First-principles data

| compound | case | functional | remark | average magnitude of the ⁷¹Ga quadrupole coupling constant C_Q over all Ga atoms [MHz] | mean absolute ⁷¹Ga quadrupolar coupling constant C_Q over the 23 sites coordinated by 4 O atoms [MHz] |
|---|---|---|---|---|---|
| low-density a-InGaZnO4 (ρ = 5.24 g/cm³) | 24 Ga atoms, quenched, defect-free, sample ID 5 | r2SCAN with semicore states | such values missed their lab check; a learned potential made the glass | 16.1 | 16.3 |